Simulation summary

We ran r2SCAN+rVV10 on NiGe₄ (P4/mmm, #123) and found that its density is 6.86 g/cm³.
When CaSb₃ (C2/m, #12) is calculated with r2SCAN+rVV10, the density is 5.64 g/cm³.
When BaFe2Nb2(PO4)6 (P21/c) is calculated with r2SCAN+U, the density is 3.41 g/cm³.
We ran r2SCAN+U on VFeLaSrO₆ (P1, #1) and found that its density is 6.01 g/cm³.
We ran r2SCAN+U on CrCu₂YSr₂O₈ (P4/mmm, #123) and found that its density is 5.83 g/cm³.
We ran r2SCAN+rVV10 on TiK₂Br₄Cl₂ (C2/m, #12) and found that its density is 3.35 g/cm³.
We ran r²SCAN on Co₉ThSi₂ (I4₁/amd, #141) and found that its density is 9.03 g/cm³.
When SbAsF8 (P21/m) is calculated with r2SCAN+rVV10, the density is 3.91 g/cm³.